First-principles data

- diamond cubic silicon in Fd-3m, nearest-neighbor Zn<sub>Si</sub>–F<sub>i</sub> pair, N↑ − N↓ equivalent to 1 μB at q = 0 and 0 μB at q = -1: HSE06 + one-dimensional multiphonon theory (remark: from an extrapolated curve; other routes probably dominate; such values missed their lab check badly, and real capture can be far faster) direct multiphonon hole capture cross-section at 150 K, charge state -1 7.6e-16 cm², direct multiphonon hole capture cross-section at 450 K, charge state -1 5.7e-15 cm², hole capture coefficient C<sub>p</sub> at room temperature by direct multiphonon capture, initial charge state -1 3.9e-08 cm³/s, apparent activation energy E<sub>σ</sub> for hole capture at charge -1, from the cross-section near 300 K 0.05 eV
- cubic yttrium(III) oxide, point defect H<sub>i</sub>, N↑ − N↓ equivalent to 0 μB at q = +1 and 1 μB at q = 0: HSE06 + one-dimensional multiphonon theory (remark: one charge is never the lowest (negative U); from an extrapolated curve; such values missed their lab check badly, and real capture can be far faster) direct multiphonon-emission cross section for conduction-band electron capture at 150 K, q = +1 1.3e-14 cm²